Computed values

LDA gives Ag2Cl6CsY (space group R-3, no. 148) an electron band mass of 0.43 m0.
r2SCAN predicts that Mg4Se5Zn (space group R3m, no. 160) has an electron band mass of 0.20 m0.
r2SCAN gives CdMgSSe (space group Pc, no. 7) an electron band mass of 0.20 m0.
rMGGAC predicts that Al5P2Sb2As (space group P1) (remark: doubtful) has an electron band mass of 0.34 m0.